First-principles data

r2SCAN+D3(BJ) predicts that Au4CuIn2Sn [Pmm2] has a mean density of states in a window of roughly ±0.2 eV centred on E<sub>F</sub> of 0.329 states/eV per atom.